Calculated properties

Crystal  Symmetry  System  Functional  Formation energy [eV]
Ta4InC2P  P-6m2  neutral missing Ta atom (v_Ta) (site 2 of 2), 32-atom supercell, referenced to the pure elements  PBEsol  2.68